Relaxed structures from a DFT study of these cases:
- H2 adsorbed on amorphous MoO3 with 4.1 OH per nm² (a model of molybdenum's native oxide), carrying the product of O-H* + Ru(EtCp)2 → O-Ru(EtCp)* + EtCpH
- the reaction Ru(EtCp)* + H2 → RuH* + EtCpH on amorphous MoO3 with 4.1 OH per nm² (a model of molybdenum's native oxide), carrying the product of O-H* + Ru(EtCp)2 → O-Ru(EtCp)* + EtCpH
- the reaction Ru(EtCp)* + H2 → RuH(EtCp)* + H* (with that H on an atom that held the fragment) on amorphous MoO3 with 4.1 OH per nm² (a model of molybdenum's native oxide), carrying the product of O-H* + Ru(EtCp)2 → O-Ru(EtCp)* + EtCpH

They can include metastable forms and reference structures, such as a clean host or a free molecule. Learned potentials proposed many of the starting structures, and made any amorphous part.

A slab (C7H14Mo24O75Ru), relaxed in r2SCAN+rVV10 with the first 43 atoms held:
121
Lattice="13 0 0 -6.5 11.2583 0 0 0 30" pbc="T T F"
O -2.15 4.494 6
O -0.95 9.185 7.228
O 8.567 1.091 7.396
Mo -2.117 4.834 7.626
O -1.539 6.527 7.747
O 6.435 5.624 7.984
O 9.152 5.327 8.115
O -0.499 4.086 8.322
O 10.257 3.019 8.43
O 5.812 8.746 8.506
O 2.169 2.164 8.592
O 3.189 4.625 8.637
Mo -1.074 8.255 8.609
O 0.763 7.199 8.722
Mo 8.962 1.84 8.828
O 2.924 8.847 8.979
O 7.749 3.328 9.081
Mo 7.602 5.463 9.164
O -2.623 8.65 9.317
O 4.824 2.537 9.488
Mo 2.947 3.269 9.6
O 0.022 9.267 9.84
O 9.829 0.616 9.915
O -0.38 1.605 9.936
O 7.693 7.056 9.885
Mo 1.635 8.255 9.87
Mo -0.29 3.282 9.985
O -5.095 9.765 10.029
O 7.378 1.193 10.089
Mo 6.277 8.704 10.109
O -2.503 11.09 10.23
Mo 6.331 2.698 10.397
O 1.331 3.843 10.587
O 6.424 4.612 10.554
O -1.199 6.78 10.633
O 5.244 7.024 10.683
O 5.21 9.742 10.908
Mo -3.538 9.984 10.949
O 9.081 5.018 10.977
O -1.529 3.874 11.064
O 2.178 7.141 11.236
O 3.85 4.557 11.278
O 2.118 9.838 11.312
O 3.031 2.064 11.46
Mo 9.036 0.245 11.622
O 9.128 2.452 11.708
Mo 4.903 5.765 11.891
O -2.711 8.583 11.983
O 5.979 2.433 12.053
Mo 9.694 4.051 12.271
Mo -1.498 7.229 12.257
O -4.086 10.921 12.336
O 7.133 8.306 12.357
O 10.337 0.17 12.657
O 0.164 7.748 12.743
O 7.581 0.535 12.857
O -2.107 5.726 12.941
O 6.12 5.153 13.076
O 3.9 6.672 13.092
Mo 2.855 1.741 13.16
O 0.957 2.257 13.21
Mo 1.963 7.075 13.222
O 4.578 0.711 13.606
O 11.138 3.029 13.581
O 8.627 4.38 13.609
O 3.505 3.123 13.856
O 1.454 5.609 13.882
Mo 6.322 1.162 14.006
Mo 7.112 8.38 14.09
Mo -0.506 2.187 14.324
O -1.823 7.996 14.422
O 2.175 8.23 14.465
O 12.105 0.532 14.594
O 6.585 2.808 14.649
O -4.473 9.189 14.734
O 5.656 9.15 14.715
O 7.295 6.719 14.819
O 2.223 0.789 14.892
Mo 6.767 4.764 14.893
H -2.169 10.722 14.876
H 2.814 9.589 15.087
O 6.593 0.177 15.34
O 3.283 10.402 15.417
H 8.563 6.878 15.738
O 5.386 4.966 15.789
O -2.392 10.36 15.763
O -0.268 2.827 15.959
Mo -2.387 8.369 16.003
H -0.983 4.62 16.064
O -1.635 5.332 16.182
Mo 4.914 10.418 16.245
O 8.098 4.564 16.272
O -3.612 6.898 16.3
Mo -4.295 11.031 16.36
O -6.003 10.636 16.59
Mo 9.749 4.841 17.042
O -1.119 8.08 17.046
O 11.295 0.635 17.203
O 10.304 3.179 17.306
O 4.824 9.151 17.352
O -3.745 9.299 17.364
O 2.6 0.846 17.599
H -4.46 8.738 17.682
Ru -0.957 2.368 17.938
O 9.606 5.473 18.609
H 1.79 2.551 18.679
H 0.38 4.867 18.703
C 0.806 2.692 19.098
C 0.063 3.918 19.108
H -5.54 11.132 19.124
H 5.004 10.576 19.551
C 0.011 1.663 19.728
C -1.184 3.643 19.72
H -2.009 4.339 19.788
C 0.413 0.249 19.989
C -1.241 2.266 20.083
C 5.756 10.583 20.341
H 10.921 1.768 20.545
H 6.113 9.561 20.462
H 1.144 0.272 20.807
H 5.276 10.879 21.275

A slab (C7H16Mo24O75Ru), relaxed in r2SCAN+rVV10 with the first 43 atoms held:
123
Lattice="13 0 0 -6.5 11.2583 0 0 0 30" pbc="T T F"
O -2.15 4.494 6
O -0.95 9.185 7.228
O 8.567 1.091 7.396
Mo -2.117 4.834 7.626
O -1.539 6.527 7.747
O 6.435 5.624 7.984
O 9.152 5.327 8.115
O -0.499 4.086 8.322
O 10.257 3.019 8.43
O 5.812 8.746 8.506
O 2.169 2.164 8.592
O 3.189 4.625 8.637
Mo -1.074 8.255 8.609
O 0.763 7.199 8.722
Mo 8.962 1.84 8.828
O 2.924 8.847 8.979
O 7.749 3.328 9.081
Mo 7.602 5.463 9.164
O -2.623 8.65 9.317
O 4.824 2.537 9.488
Mo 2.947 3.269 9.6
O 0.022 9.267 9.84
O 9.829 0.616 9.915
O -0.38 1.605 9.936
O 7.693 7.056 9.885
Mo 1.635 8.255 9.87
Mo -0.29 3.282 9.985
O -5.095 9.765 10.029
O 7.378 1.193 10.089
Mo 6.277 8.704 10.109
O -2.503 11.09 10.23
Mo 6.331 2.698 10.397
O 1.331 3.843 10.587
O 6.424 4.612 10.554
O -1.199 6.78 10.633
O 5.244 7.024 10.683
O 5.21 9.742 10.908
Mo -3.538 9.984 10.949
O 9.081 5.018 10.977
O -1.529 3.874 11.064
O 2.178 7.141 11.236
O 3.85 4.557 11.278
O 2.118 9.838 11.312
O 3.05 2.061 11.454
Mo 9.031 0.246 11.62
O 9.121 2.453 11.702
Mo 4.906 5.763 11.891
O -2.711 8.584 11.983
O 5.98 2.433 12.054
Mo 9.693 4.048 12.269
Mo -1.501 7.228 12.257
O -4.084 10.92 12.337
O 7.14 8.311 12.364
O 10.337 0.176 12.649
O 0.159 7.736 12.757
O 7.581 0.535 12.861
O -2.112 5.727 12.942
O 0.948 2.228 13.132
O 6.124 5.158 13.078
O 3.895 6.662 13.094
Mo 2.857 1.734 13.15
Mo 1.955 7.033 13.218
O 4.575 0.721 13.617
O 11.139 3.018 13.554
O 8.633 4.377 13.614
O 1.441 5.543 13.818
O 3.474 3.128 13.856
Mo 6.325 1.165 14.012
Mo 7.118 8.379 14.097
Mo -0.493 2.167 14.264
O -1.853 8.018 14.44
O 2.15 8.141 14.508
O 12.112 0.519 14.558
O 6.596 2.808 14.654
O 5.653 9.134 14.726
O -4.478 9.198 14.749
O 7.308 6.721 14.825
O 2.191 0.805 14.886
Mo 6.775 4.771 14.898
H -2.191 10.762 14.897
H 2.798 9.529 15.072
O 6.59 0.178 15.345
O 3.258 10.359 15.369
O 5.39 4.961 15.791
H 8.56 6.9 15.803
O -2.419 10.401 15.784
O -0.195 2.841 15.88
H -0.943 4.706 15.95
Mo -2.408 8.407 16.019
O -1.634 5.375 16.091
Mo 4.881 10.41 16.215
O 8.109 4.586 16.289
O -3.619 6.928 16.364
Mo -4.33 11.073 16.377
O -6.032 10.656 16.594
H 1.54 5.58 16.681
H 1.09 6.128 16.907
Mo 9.793 4.822 16.991
O 11.248 0.661 17.106
O 10.333 3.141 17.126
O -1.132 8.125 17.057
O 4.78 9.189 17.373
O -3.763 9.351 17.384
O 2.527 0.921 17.598
H -4.476 8.796 17.717
Ru -0.908 2.382 17.797
H 1.719 3.233 18.507
O 9.738 5.35 18.6
H -0.319 4.986 18.938
C 0.764 3.013 18.959
H 9.433 1.069 19.185
C -0.312 3.932 19.172
H 0.913 0.814 19.362
C 0.338 1.725 19.427
C -1.387 3.189 19.766
C -1 1.831 19.932
H 10.627 3.59 19.948
H 4.986 11.046 19.922
C 9.667 0.905 20.239
C 11.164 0.7 20.431
H 9.12 0.025 20.573
H 9.3 1.76 20.81
H 11.394 0.555 21.494

A slab (C7H16Mo24O75Ru), relaxed in r2SCAN+rVV10 with the first 43 atoms held:
123
Lattice="13 0 0 -6.5 11.2583 0 0 0 30" pbc="T T F"
O -2.15 4.494 6
O -0.95 9.185 7.228
O 8.567 1.091 7.396
Mo -2.117 4.834 7.626
O -1.539 6.527 7.747
O 6.435 5.624 7.984
O 9.152 5.327 8.115
O -0.499 4.086 8.322
O 10.257 3.019 8.43
O 5.812 8.746 8.506
O 2.169 2.164 8.592
O 3.189 4.625 8.637
Mo -1.074 8.255 8.609
O 0.763 7.199 8.722
Mo 8.962 1.84 8.828
O 2.924 8.847 8.979
O 7.749 3.328 9.081
Mo 7.602 5.463 9.164
O -2.623 8.65 9.317
O 4.824 2.537 9.488
Mo 2.947 3.269 9.6
O 0.022 9.267 9.84
O 9.829 0.616 9.915
O -0.38 1.605 9.936
O 7.693 7.056 9.885
Mo 1.635 8.255 9.87
Mo -0.29 3.282 9.985
O -5.095 9.765 10.029
O 7.378 1.193 10.089
Mo 6.277 8.704 10.109
O -2.503 11.09 10.23
Mo 6.331 2.698 10.397
O 1.331 3.843 10.587
O 6.424 4.612 10.554
O -1.199 6.78 10.633
O 5.244 7.024 10.683
O 5.21 9.742 10.908
Mo -3.538 9.984 10.949
O 9.081 5.018 10.977
O -1.529 3.874 11.064
O 2.178 7.141 11.236
O 3.85 4.557 11.278
O 2.118 9.838 11.312
O 3.029 2.061 11.458
Mo 9.038 0.245 11.623
O 9.132 2.452 11.707
Mo 4.902 5.765 11.892
O -2.712 8.582 11.983
O 5.981 2.432 12.054
Mo 9.695 4.05 12.27
Mo -1.498 7.229 12.257
O -4.085 10.921 12.336
O 7.134 8.309 12.357
O 10.34 0.169 12.656
O 0.164 7.75 12.742
O 7.585 0.535 12.859
O -2.108 5.725 12.941
O 6.118 5.153 13.079
O 3.899 6.671 13.092
Mo 2.86 1.741 13.159
O 0.963 2.263 13.216
Mo 1.962 7.075 13.221
O 4.581 0.707 13.604
O 11.14 3.029 13.58
O 8.626 4.378 13.608
O 3.521 3.123 13.846
O 1.451 5.609 13.88
Mo 6.324 1.16 14.006
Mo 7.116 8.382 14.09
Mo -0.503 2.188 14.323
O -1.821 7.996 14.423
O 2.176 8.23 14.466
O 12.11 0.533 14.592
O 6.586 2.805 14.65
O -4.47 9.192 14.733
O 5.66 9.151 14.718
O 7.3 6.72 14.818
O 2.232 0.798 14.899
Mo 6.772 4.762 14.894
H -2.167 10.721 14.876
H 2.819 9.589 15.088
O 6.594 0.174 15.339
O 3.288 10.402 15.419
H 8.569 6.877 15.738
O 5.394 4.964 15.797
O -2.388 10.361 15.764
O -0.268 2.829 15.96
Mo -2.383 8.369 16.004
H -0.975 4.623 16.073
O -1.627 5.335 16.191
Mo 4.919 10.421 16.247
O 8.108 4.563 16.27
O -3.607 6.898 16.301
Mo -4.29 11.033 16.363
H 2.1 3.907 16.521
H 2.782 4.191 16.611
O -5.999 10.638 16.589
Mo 9.755 4.843 17.048
O -1.113 8.082 17.046
O 11.299 0.639 17.202
O 10.311 3.182 17.316
O 4.83 9.156 17.357
O -3.742 9.297 17.363
O 2.605 0.839 17.609
H -4.458 8.736 17.68
Ru -0.948 2.37 17.942
O 9.607 5.477 18.614
H 1.798 2.509 18.707
H 0.432 4.847 18.72
C 0.813 2.666 19.118
C 0.092 3.904 19.124
H -5.602 11.101 19.119
H 4.937 10.596 19.565
C -0.007 1.65 19.736
C -1.165 3.652 19.721
H -1.977 4.363 19.783
C 0.368 0.227 19.991
C -1.252 2.274 20.081
C 5.694 10.585 20.35
H 10.897 1.791 20.534
H 6.03 9.556 20.466
H 1.106 0.231 20.803
H 5.228 10.891 21.288

A slab (C7H14Mo24O75Ru), relaxed in r2SCAN+rVV10 with the first 43 atoms held:
121
Lattice="13 0 0 -6.5 11.2583 0 0 0 30" pbc="T T F"
O -2.15 4.494 6
O -0.95 9.185 7.228
O 8.567 1.091 7.396
Mo -2.117 4.834 7.626
O -1.539 6.527 7.747
O 6.435 5.624 7.984
O 9.152 5.327 8.115
O -0.499 4.086 8.322
O 10.257 3.019 8.43
O 5.812 8.746 8.506
O 2.169 2.164 8.592
O 3.189 4.625 8.637
Mo -1.074 8.255 8.609
O 0.763 7.199 8.722
Mo 8.962 1.84 8.828
O 2.924 8.847 8.979
O 7.749 3.328 9.081
Mo 7.602 5.463 9.164
O -2.623 8.65 9.317
O 4.824 2.537 9.488
Mo 2.947 3.269 9.6
O 0.022 9.267 9.84
O 9.829 0.616 9.915
O -0.38 1.605 9.936
O 7.693 7.056 9.885
Mo 1.635 8.255 9.87
Mo -0.29 3.282 9.985
O -5.095 9.765 10.029
O 7.378 1.193 10.089
Mo 6.277 8.704 10.109
O -2.503 11.09 10.23
Mo 6.331 2.698 10.397
O 1.331 3.843 10.587
O 6.424 4.612 10.554
O -1.199 6.78 10.633
O 5.244 7.024 10.683
O 5.21 9.742 10.908
Mo -3.538 9.984 10.949
O 9.081 5.018 10.977
O -1.529 3.874 11.064
O 2.178 7.141 11.236
O 3.85 4.557 11.278
O 2.118 9.838 11.312
O 3.045 2.059 11.45
Mo 9.025 0.246 11.622
O 9.112 2.458 11.719
Mo 4.912 5.759 11.888
O -2.699 8.588 11.98
O 5.979 2.434 12.052
Mo 9.701 4.047 12.269
Mo -1.482 7.249 12.255
O -4.084 10.914 12.337
O 7.129 8.303 12.36
O 10.332 0.178 12.649
O 0.163 7.776 12.741
O 7.574 0.527 12.857
O -2.068 5.73 12.974
Mo 2.85 1.741 13.15
O 0.939 2.205 13.132
O 6.13 5.152 13.068
O 3.902 6.66 13.101
Mo 1.978 7.051 13.215
O 4.57 0.734 13.62
O 11.156 3.063 13.57
O 8.672 4.407 13.634
O 3.457 3.142 13.849
O 1.419 5.582 13.825
Mo 6.323 1.163 14.015
Mo 7.085 8.386 14.093
Mo -0.494 2.171 14.284
O -1.875 8.012 14.431
O 2.15 8.181 14.487
O 12.059 0.536 14.58
O 6.616 2.801 14.649
H -1.745 5.422 14.734
O -4.504 9.192 14.744
O 5.623 9.165 14.705
O 7.233 6.735 14.838
O 2.192 0.8 14.876
Mo 6.743 4.771 14.903
H -2.197 10.756 14.898
H 2.786 9.556 15.079
O 6.583 0.17 15.346
O 3.242 10.375 15.409
O -1.683 5.321 15.707
O 5.35 4.926 15.785
H 8.477 6.939 15.84
O -2.433 10.394 15.782
O -0.123 2.764 15.904
Mo -2.45 8.397 16.012
Mo 4.879 10.397 16.233
O 8.095 4.604 16.294
O -3.672 6.952 16.349
Mo -4.338 11.078 16.371
O -6.044 10.659 16.586
Mo 9.871 4.732 16.735
O 10.292 3.016 16.819
O -1.19 8.074 17.058
O 11.24 0.624 17.179
O 4.791 9.152 17.364
O -3.783 9.362 17.386
O 2.53 0.925 17.587
Ru -0.967 2.378 17.742
H -4.5 8.811 17.717
O -2.914 5.245 18.331
H 1.667 3.12 18.559
C 0.702 2.887 18.982
H 9.299 1.059 19.064
H -0.367 4.869 19.069
H 0.807 0.665 19.228
C 0.244 1.579 19.331
C -0.363 3.805 19.259
H 4.827 10.924 19.662
C 11.899 1.689 19.842
C -1.463 3.058 19.78
H 10.564 3.469 20
C 9.542 0.801 20.096
C 11.035 0.542 20.247
H 2.476 11.168 20.363
H 9.206 1.613 20.742
H 11.276 0.306 21.291

A slab (C7H14Mo24O75Ru), relaxed in r2SCAN+rVV10 with the first 43 atoms held:
121
Lattice="13 0 0 -6.5 11.2583 0 0 0 30" pbc="T T F"
O -2.15 4.494 6
O -0.95 9.185 7.228
O 8.567 1.091 7.396
Mo -2.117 4.834 7.626
O -1.539 6.527 7.747
O 6.435 5.624 7.984
O 9.152 5.327 8.115
O -0.499 4.086 8.322
O 10.257 3.019 8.43
O 5.812 8.746 8.506
O 2.169 2.164 8.592
O 3.189 4.625 8.637
Mo -1.074 8.255 8.609
O 0.763 7.199 8.722
Mo 8.962 1.84 8.828
O 2.924 8.847 8.979
O 7.749 3.328 9.081
Mo 7.602 5.463 9.164
O -2.623 8.65 9.317
O 4.824 2.537 9.488
Mo 2.947 3.269 9.6
O 0.022 9.267 9.84
O 9.829 0.616 9.915
O -0.38 1.605 9.936
O 7.693 7.056 9.885
Mo 1.635 8.255 9.87
Mo -0.29 3.282 9.985
O -5.095 9.765 10.029
O 7.378 1.193 10.089
Mo 6.277 8.704 10.109
O -2.503 11.09 10.23
Mo 6.331 2.698 10.397
O 1.331 3.843 10.587
O 6.424 4.612 10.554
O -1.199 6.78 10.633
O 5.244 7.024 10.683
O 5.21 9.742 10.908
Mo -3.538 9.984 10.949
O 9.081 5.018 10.977
O -1.529 3.874 11.064
O 2.178 7.141 11.236
O 3.85 4.557 11.278
O 2.118 9.838 11.312
O 3.052 2.061 11.453
Mo 9.031 0.246 11.62
O 9.123 2.453 11.701
Mo 4.905 5.763 11.892
O -2.713 8.583 11.982
O 5.983 2.435 12.055
Mo 9.694 4.047 12.268
Mo -1.501 7.229 12.257
O -4.082 10.921 12.337
O 7.135 8.312 12.367
O 10.337 0.175 12.649
O 0.159 7.741 12.752
O 7.585 0.538 12.863
O -2.111 5.726 12.943
Mo 2.861 1.736 13.15
O 0.951 2.231 13.13
O 6.122 5.157 13.079
O 3.895 6.665 13.093
Mo 1.958 7.052 13.22
O 4.578 0.725 13.621
O 11.14 3.017 13.551
O 8.636 4.377 13.614
O 3.478 3.13 13.854
O 1.443 5.576 13.856
Mo 6.329 1.168 14.015
Mo 7.116 8.381 14.101
Mo -0.49 2.169 14.261
O -1.85 8.022 14.435
O 2.161 8.187 14.483
O 12.119 0.52 14.559
O 6.603 2.809 14.659
O 5.652 9.136 14.733
O -4.479 9.201 14.748
O 7.31 6.723 14.828
O 2.193 0.809 14.886
Mo 6.781 4.773 14.898
H -2.19 10.77 14.893
H 2.803 9.561 15.063
O 6.596 0.181 15.348
O 3.266 10.385 15.374
O 5.4 4.96 15.798
H 8.567 6.901 15.798
O -2.416 10.406 15.78
O -0.197 2.849 15.875
H -0.953 4.689 15.944
Mo -2.403 8.413 16.015
O -1.623 5.374 16.105
Mo 4.887 10.418 16.223
O 8.117 4.586 16.287
O -3.611 6.931 16.359
Mo -4.326 11.074 16.375
O -6.029 10.659 16.597
Mo 9.796 4.83 16.997
O 11.26 0.669 17.115
O 10.342 3.151 17.15
O -1.128 8.133 17.054
O 4.778 9.195 17.376
O -3.759 9.353 17.382
O 2.532 0.921 17.598
H -4.472 8.797 17.715
Ru -0.894 2.391 17.8
H 1.75 3.21 18.475
O 9.731 5.37 18.602
C 0.796 3.014 18.94
H -0.253 5.006 18.898
C -0.262 3.955 19.146
H 9.439 1.121 19.206
H 0.908 0.818 19.373
C 0.351 1.741 19.431
C -1.344 3.239 19.759
C -0.983 1.876 19.941
H 10.678 3.66 19.942
H 4.977 11.098 19.982
C 9.671 0.988 20.264
C 11.165 0.769 20.466
H 9.111 0.126 20.626
H 9.316 1.866 20.807
H 11.39 0.649 21.533

A slab (C7H16Mo24O75Ru), relaxed in r2SCAN+rVV10 with the first 43 atoms held:
123
Lattice="13 0 0 -6.5 11.2583 0 0 0 30" pbc="T T F"
O -2.15 4.494 6
O -0.95 9.185 7.228
O 8.567 1.091 7.396
Mo -2.117 4.834 7.626
O -1.539 6.527 7.747
O 6.435 5.624 7.984
O 9.152 5.327 8.115
O -0.499 4.086 8.322
O 10.257 3.019 8.43
O 5.812 8.746 8.506
O 2.169 2.164 8.592
O 3.189 4.625 8.637
Mo -1.074 8.255 8.609
O 0.763 7.199 8.722
Mo 8.962 1.84 8.828
O 2.924 8.847 8.979
O 7.749 3.328 9.081
Mo 7.602 5.463 9.164
O -2.623 8.65 9.317
O 4.824 2.537 9.488
Mo 2.947 3.269 9.6
O 0.022 9.267 9.84
O 9.829 0.616 9.915
O -0.38 1.605 9.936
O 7.693 7.056 9.885
Mo 1.635 8.255 9.87
Mo -0.29 3.282 9.985
O -5.095 9.765 10.029
O 7.378 1.193 10.089
Mo 6.277 8.704 10.109
O -2.503 11.09 10.23
Mo 6.331 2.698 10.397
O 1.331 3.843 10.587
O 6.424 4.612 10.554
O -1.199 6.78 10.633
O 5.244 7.024 10.683
O 5.21 9.742 10.908
Mo -3.538 9.984 10.949
O 9.081 5.018 10.977
O -1.529 3.874 11.064
O 2.178 7.141 11.236
O 3.85 4.557 11.278
O 2.118 9.838 11.312
O 3.039 2.057 11.442
Mo 9.038 0.243 11.625
O 9.11 2.454 11.706
Mo 4.899 5.769 11.889
O -2.707 8.577 11.984
O 5.984 2.439 12.054
Mo 9.698 4.041 12.27
Mo -1.487 7.234 12.257
O -4.081 10.915 12.339
O 7.091 8.344 12.392
O 10.331 0.166 12.673
O 0.147 7.794 12.738
O 7.587 0.534 12.854
O -2.053 5.7 12.973
Mo 2.873 1.745 13.146
O 6.13 5.153 13.053
O 3.916 6.69 13.101
O 0.969 2.216 13.195
Mo 2.011 7.203 13.227
O 4.594 0.713 13.575
O 11.127 2.989 13.551
O 8.664 4.399 13.632
O 3.509 3.141 13.83
Mo 6.327 1.165 14.002
O 1.482 5.843 14.079
Mo 7.053 8.401 14.126
Mo -0.504 2.151 14.304
O 2.253 8.504 14.294
O -1.898 7.917 14.429
O 12.128 0.504 14.642
O 6.589 2.808 14.647
H -1.807 5.411 14.828
O 7.226 6.732 14.832
O 5.587 9.143 14.786
O -4.552 9.222 14.797
H -2.125 10.61 14.812
O 2.304 0.81 14.894
Mo 6.707 4.77 14.884
H 2.964 9.891 15.228
O 6.593 0.18 15.336
O -2.338 10.283 15.712
O 5.311 4.948 15.758
O -1.759 5.301 15.8
H 8.425 6.929 15.814
O -0.225 2.822 15.892
O 3.355 10.532 15.852
Mo -2.44 8.309 16.02
O 8.041 4.581 16.299
O -3.735 6.937 16.351
Mo 5.15 10.361 16.401
Mo -4.154 11.097 16.387
Mo 9.77 4.754 16.827
O -5.87 10.893 16.769
O 10.227 3.043 17.005
H 10.369 1.067 17.142
O -1.182 7.948 17.059
O 11.286 0.822 17.354
H 0.746 4.995 17.402
O -3.709 9.338 17.386
O 2.981 0.874 17.559
O 5.182 9.183 17.591
H -4.459 8.827 17.712
H 1.957 2.602 17.803
Ru -0.915 2.727 17.896
C 0.532 4.297 18.198
C 1.163 3.016 18.4
O 9.842 5.331 18.415
H 11.096 2.408 19.076
C -0.475 4.447 19.171
H 1.487 0.479 19.348
H -1.15 5.28 19.274
C 0.541 2.355 19.491
H 5.535 11.237 19.676
C -0.498 3.245 19.957
C 0.89 1.028 20.075
C 12.688 0.201 20.52
H -1.12 3.082 20.825
H 1.552 1.216 20.929
H 6.522 10.514 20.946
H 12.1 0.714 21.285

A slab (C7H16Mo24O75Ru), relaxed in r2SCAN+rVV10 with the first 43 atoms held:
123
Lattice="13 0 0 -6.5 11.2583 0 0 0 30" pbc="T T F"
O -2.15 4.494 6
O -0.95 9.185 7.228
O 8.567 1.091 7.396
Mo -2.117 4.834 7.626
O -1.539 6.527 7.747
O 6.435 5.624 7.984
O 9.152 5.327 8.115
O -0.499 4.086 8.322
O 10.257 3.019 8.43
O 5.812 8.746 8.506
O 2.169 2.164 8.592
O 3.189 4.625 8.637
Mo -1.074 8.255 8.609
O 0.763 7.199 8.722
Mo 8.962 1.84 8.828
O 2.924 8.847 8.979
O 7.749 3.328 9.081
Mo 7.602 5.463 9.164
O -2.623 8.65 9.317
O 4.824 2.537 9.488
Mo 2.947 3.269 9.6
O 0.022 9.267 9.84
O 9.829 0.616 9.915
O -0.38 1.605 9.936
O 7.693 7.056 9.885
Mo 1.635 8.255 9.87
Mo -0.29 3.282 9.985
O -5.095 9.765 10.029
O 7.378 1.193 10.089
Mo 6.277 8.704 10.109
O -2.503 11.09 10.23
Mo 6.331 2.698 10.397
O 1.331 3.843 10.587
O 6.424 4.612 10.554
O -1.199 6.78 10.633
O 5.244 7.024 10.683
O 5.21 9.742 10.908
Mo -3.538 9.984 10.949
O 9.081 5.018 10.977
O -1.529 3.874 11.064
O 2.178 7.141 11.236
O 3.85 4.557 11.278
O 2.118 9.838 11.312
O 3.032 2.064 11.46
Mo 9.036 0.245 11.622
O 9.131 2.452 11.708
Mo 4.903 5.765 11.891
O -2.711 8.583 11.983
O 5.98 2.433 12.053
Mo 9.694 4.051 12.271
Mo -1.498 7.23 12.257
O -4.086 10.921 12.336
O 7.132 8.307 12.358
O 10.338 0.17 12.655
O 0.165 7.749 12.743
O 7.583 0.536 12.858
O -2.107 5.726 12.941
O 6.118 5.151 13.078
O 3.9 6.672 13.092
Mo 2.856 1.74 13.159
O 0.959 2.257 13.21
Mo 1.963 7.076 13.222
O 4.579 0.709 13.605
O 11.14 3.03 13.581
O 8.628 4.38 13.609
O 3.507 3.121 13.857
O 1.455 5.611 13.884
Mo 6.322 1.161 14.006
Mo 7.111 8.381 14.091
Mo -0.504 2.188 14.324
O -1.823 7.995 14.423
O 2.177 8.233 14.464
O 12.106 0.534 14.596
O 6.582 2.807 14.65
O -4.473 9.188 14.735
O 5.656 9.152 14.717
O 7.293 6.719 14.82
O 2.225 0.79 14.894
Mo 6.764 4.763 14.896
H -2.168 10.72 14.875
H 2.816 9.592 15.087
O 6.593 0.176 15.34
O 3.285 10.405 15.418
H 8.562 6.877 15.739
O 5.385 4.965 15.794
O -2.391 10.358 15.763
O -0.266 2.831 15.958
Mo -2.387 8.367 16.003
H -0.983 4.621 16.065
O -1.636 5.333 16.185
Mo 4.915 10.421 16.247
O 8.098 4.563 16.273
O -3.613 6.897 16.3
Mo -4.294 11.031 16.361
O -6.002 10.636 16.592
Mo 9.748 4.841 17.044
O -1.118 8.079 17.046
O 11.297 0.638 17.204
O 10.305 3.179 17.308
O 4.825 9.155 17.355
O -3.744 9.298 17.364
O 2.604 0.843 17.601
H -4.46 8.737 17.682
Ru -0.953 2.372 17.937
O 9.604 5.473 18.611
H 1.795 2.539 18.679
H 0.402 4.864 18.7
C 0.812 2.687 19.097
C 0.078 3.918 19.107
H -5.554 11.126 19.127
H 4.987 10.588 19.56
C 0.01 1.665 19.727
C -1.171 3.653 19.717
H -1.99 4.356 19.785
C 0.403 0.249 19.992
C -1.239 2.276 20.081
C 5.741 10.592 20.348
H 10.92 1.785 20.543
H 6.091 9.568 20.472
H 1.135 0.27 20.81
H 5.265 10.894 21.283
H 1.429 3.102 22.283
H 0.768 3.101 22.619
